DFT results

Calculations on a silicon substitutional on germanium complexed with a gallium substitutional on germanium in rutile GeO2 (charge 0, spin 1/2, about Cs symmetry, nucleus: O with 1 Si at 1.83 Å and 2 Ge at 1.92 Å, 2.51 Å from the atom with the most spin, mean of 2 alike) with DD-PBE0 on HSE06 geometries yield a ¹⁷O isotropic hyperfine coupling constant of -9.71 MHz, a ¹⁷O anisotropic HFCC A_aniso (A∥ = A_iso + 2A_aniso) of -10.5 MHz, an oxygen-17 quadrupole coupling constant (QCC) of 7.10 MHz and a spin density integrated over the atom's Voronoi cell of 0.057 electrons.
With r²SCAN+rVV10, we obtain for the band of the symmetric Mo-Si stretch of SiH bonded to four Mo (one mode per cell) at the reacting site before the step SiH2* → SiH* + H* (earlier: SiH4 dissociates at its bond to H, then the fragment gives H to the face) on bare (110)-oriented Mo (A_cell = 1.1 nm²) (remark: not checked against measurements) an out-of-plane IR intensity per cell of 1.5 km/mol.